Computed values

Mo2IrCo5 (Amm2)
functional: DFT-PBEsol
reflectivity at 589 nm: 65.92 %
refractive index at 193 nm: 1.017

CoTa15 (No. 65)
functional: SevenNet-0 (machine-learned potential)
G_Hill: 19.80 GPa
VRH-averaged elastic modulus E: 57.50 GPa
polycrystalline Poisson's ratio ν (Hill average): 0.452
polycrystalline P-wave velocity: 3.755 km/s
speed of sound (shear waves, polycrystal): 1.107 km/s
Debye temperature from elastic constants: 143.8 K

orthorhombic SiS2 (Ibam), -1% uniaxial strain along [001]
functional: HSE06+D3
theoretical lowest direct bandgap: 4.492 eV
strain energy Es: 1.140 meV/atom
uniaxial stress σ (positive in tension): -1.310 GPa

Au2O3Si (No. 11)
functional: GAM
electron band mass: 1.06 m_e

Mo7Ru (No. 229)
functional: MACE-MPA-0 (machine-learned potential)
polycrystalline P-wave velocity: 6.266 km/s
speed of sound (shear waves, polycrystal): 2.891 km/s
Debye temperature from elastic constants: 389.3 K

Pb5S2SeTe2 (I4mm), at 6 GPa
functional: DFT-HSE06
theoretical lowest direct bandgap: 0.236 eV

CsRbH2Cl4 (I422), at 1.5 GPa
functional: DD-PBE0
theoretical lowest direct bandgap: 8.669 eV

CdGe2PdPt (No. 119)
functional: r2SCAN+SOC
average volume per atom: 18.4 Å³/atom